We ran PET-OMat-S (machine-learned potential) on La$_{2}$Sb (space group No. 139) ((001)-plane biaxial strain: -1%) and found that its energy relative to the unstrained cell is 1.717 meV/atom and its mean in-plane stress, positive in tension is -0.853 GPa.